Calculated properties

Task: estimate the r2SCAN+rVV10 result for SiV2 (space group I4/mcm, #140).
Answer: electronic DOS in a window of about ±0.2 eV centered on the Fermi energy 1.018 states/eV per atom

Q: What does r2SCAN+D3(BJ) give for Nb2S6W (space group P-6m2, #187) (1 GPa)?
A: The electronic DOS in a window of about ±0.2 eV centered on the Fermi energy is 0.567 states/eV per atom.

Q: What does mBEEF give for Mo2Co3Si4 (space group Imm2)?
A: The electronic DOS in a window of about ±0.2 eV centered on the Fermi energy is 0.732 states/eV per atom.

Task: estimate the LDA (VWN) result for Ge2Mg (space group P6/mmm, #191).
Answer: electronic DOS in a window of about ±0.2 eV centered on the Fermi energy 0.411 states/eV per atom and Fermi-surface average of vF 11.12 10⁵ m/s

Q: What does PBEsol+SOC give for CoDyGa5 (space group P4/mmm, #123)?
A: The electronic DOS in a window of about ±0.2 eV centered on the Fermi energy is 1.022 states/eV per atom, the largest local spin magnetic moment μ_spin is 4.548 μ_B and the max. abs. orbital moment on a single atom is 2.487 μ_B.

Task: estimate the HSE12s result for CoNiPtSi6 (space group P3m1, #156).
Answer: electronic DOS in a window of about ±0.2 eV centered on the Fermi energy 0.126 states/eV per atom

Task: estimate the HSE06 result for La4PPtS2 (space group P2/m, #10).
Answer: electronic DOS in a window of about ±0.2 eV centered on the Fermi energy 0.510 states/eV per atom

Q: What does AM05 give for La2YBiTe2 (space group Imm2)?
A: The electronic DOS in a window of about ±0.2 eV centered on the Fermi energy is 0.581 states/eV per atom.

Q: What does OFR2 give for Lu3Si2Zn4 (space group P-62m, #189)?
A: The electronic DOS in a window of about ±0.2 eV centered on the Fermi energy is 0.345 states/eV per atom.

Q: What does PBEsol give for FeGaMo2N (space group P4/mmm, #123) (keeping the Cr2FeGaN lattice)?
A: The electronic DOS in a window of about ±0.2 eV centered on the Fermi energy is 0.493 states/eV per atom, the near-EF spin polarization is -32.17 %, the Hill shear modulus is 201.7 GPa, the E_VRH is 531.8 GPa, the single-crystal elastic constant C11 is 1139 GPa and the single-crystal elastic constant C12 is 249.4 GPa.

Task: estimate the MVS result for Ge2NSc4 (space group I4/mmm, #139).
Answer: electronic DOS in a window of about ±0.2 eV centered on the Fermi energy 0.805 states/eV per atom

Q: What does HSE06 give for InRu4Zr5 (space group P4/mmm, #123) (+1.2% [100] uniaxial strain) (remark: doubtful)?
A: The electronic DOS in a window of about ±0.2 eV centered on the Fermi energy is 0.206 states/eV per atom.

Q: What does rev-vdW-DF2 give for Pt2S2Se4Sn (space group P3m1, #156)?
A: The electronic DOS in a window of about ±0.2 eV centered on the Fermi energy is 0.140 states/eV per atom.

Q: What does LDA give for Al2Cu2Hf2IrPt (space group P-4m2, #115) (keeping the Ti2IrPtCu2Al2 lattice)?
A: The electronic DOS in a window of about ±0.2 eV centered on the Fermi energy is 0.481 states/eV per atom.

Task: estimate the HSE06 result for NbPtTaTe6 (space group Cm, #8) (+3% biaxial strain in (001), no Poisson relaxation).
Answer: electronic DOS in a window of about ±0.2 eV centered on the Fermi energy 0.182 states/eV per atom

Q: What does r2SCAN give for A15 PdV3 (space group Pm-3n, #223) (+1% [111] uniaxial strain)?
A: The electronic DOS in a window of about ±0.2 eV centered on the Fermi energy is 1.502 states/eV per atom, the energy relative to the unstrained structure is 0.782 meV per atom and the tension-positive uniaxial stress is 1.865 GPa.

Q: What does LDA give for GaMn2Zn (space group P4/mmm, #123)?
A: The electronic DOS in a window of about ±0.2 eV centered on the Fermi energy is 0.576 states/eV per atom, the Fermi-surface average of vF is 3.533 10⁵ m/s, the near-EF spin polarization is -24.62 % and the largest local spin magnetic moment μ_spin is 2.425 μ_B.

Q: What does LDA+SOC give for 1T-vanadium ditelluride (space group P-3m1, #164) (+3% biaxial strain in (0001), no Poisson relaxation)?
A: The electronic DOS in a window of about ±0.2 eV centered on the Fermi energy is 0.905 states/eV per atom, the largest local spin magnetic moment μ_spin is 0.851 μ_B and the max. abs. orbital moment on a single atom is 0.005 μ_B.

Task: estimate the OFR2 result for FeK2O6Ru (space group R3m, #160) (-1% [0001] uniaxial strain).
Answer: electronic DOS in a window of about ±0.2 eV centered on the Fermi energy 0.270 states/eV per atom, near-EF spin polarization -11.76 % and largest local spin magnetic moment μ_spin 1.356 μ_B

Task: estimate the AM05 result for Ni3PdPt4 (space group I4/mmm, #139).
Answer: electronic DOS in a window of about ±0.2 eV centered on the Fermi energy 1.576 states/eV per atom, near-EF spin polarization -36.38 % and largest local spin magnetic moment μ_spin 0.753 μ_B

Q: What does PBEsol give for Ca2N2Ni (space group C2/m, #12)?
A: The electronic DOS in a window of about ±0.2 eV centered on the Fermi energy is 0.402 states/eV per atom.

Task: estimate the HSEsol result for BiLaS (space group P4/nmm, #129) (-2.4% isotropic strain within the (001) plane) (remark: doubtful: the k-mesh, or the interpolation on it, may be too coarse).
Answer: electronic DOS in a window of about ±0.2 eV centered on the Fermi energy 0.093 states/eV per atom

Task: estimate the PBEsol result for sodium zinc antimonide (space group P4/nmm, #129) (+3% isotropic strain within the (001) plane).
Answer: electronic DOS in a window of about ±0.2 eV centered on the Fermi energy 0.170 states/eV per atom, energy relative to the unstrained structure 8.277 meV per atom and mean in-plane stress σ∥ (positive = tensile) 1.861 GPa

Q: What does PBEsol give for F6MoTl (space group Fm-3m, #225)?
A: The electronic DOS in a window of about ±0.2 eV centered on the Fermi energy is 1.036 states/eV per atom, the near-EF spin polarization is 100 % and the largest local spin magnetic moment μ_spin is 0.815 μ_B.